tetragonal LaNOSr (P4/mmm, #123) was studied in a calculation of effective masses (r2SCAN on HSE06's structure, without spin-orbit coupling), where its minimum eigenvalue of the hole effective-mass tensor equals 0.49 m0, its largest principal effective mass of holes equals 1.74 m0, its VB1–VB2 splitting at the VBM equals 0.00 eV, its minimum energy separation to the next conduction band for states near the CBM equals 2.43 eV, its smallest energy separation to the next band among states near the valence band maximum equals 0.00 eV and its magnitude of the exchange splitting of the conduction band edge equals 0.00 eV.
Within a calculation of effective masses (r2SCAN on HSE06's structure, without spin-orbit coupling), RbAcO2 (R-3m) is found to have a minimum eigenvalue of the hole effective-mass tensor of 1.13 m0, a largest principal effective mass of holes of 2.12 m0, a VB1–VB2 splitting at the VBM of 0.15 eV, a minimum energy separation to the next conduction band for states near the CBM of 2.26 eV and a smallest energy separation to the next band among states near the valence band maximum of 0.08 eV.
tetragonal calcium tin nitride CaSnN2 (I-42d, #122) was studied in a calculation of effective masses (r2SCAN on HSE06's structure, without spin-orbit coupling), where its minimum eigenvalue of the hole effective-mass tensor equals 0.60 m0, its largest principal effective mass of holes equals 3.56 m0, its VB1–VB2 splitting at the VBM equals 0.49 eV, its minimum energy separation to the next conduction band for states near the CBM equals 2.67 eV, its smallest energy separation to the next band among states near the valence band maximum equals 0.39 eV and its direction-averaged effective mass of electrons or holes, whichever is heavier (r2SCAN) equals 1.35 m0.
Within a calculation of effective masses (r2SCAN on HSE06's structure, without spin-orbit coupling), hexagonal GeNNa (P6_3mc, #186) is found to have a minimum eigenvalue of the hole effective-mass tensor of 0.54 m0, a largest principal effective mass of holes of 2.96 m0, a VB1–VB2 splitting at the VBM of 0.99 eV, a minimum energy separation to the next conduction band for states near the CBM of 1.49 eV and a smallest energy separation to the next band among states near the valence band maximum of 0.54 eV.
Within r2SCAN+D4, MoO3-II (P2_1/m, #11) is found to have a minimum eigenvalue of the hole effective-mass tensor of 0.92 m0, a VB1–VB2 splitting at the VBM of 0.00 eV and an average in-plane hole effective mass of 1.21 m0.